First-principles data

When tetragonal GaInSc2Mg2C4 (space group I-42m, no. 121) is calculated with DFT-PBE (remark: doubtful: it includes the strain energy of another functional's geometry), the energy of mixing from MgScInC2 and MgScGaC2 in the P-4m2 structure is 5.181 meV/atom.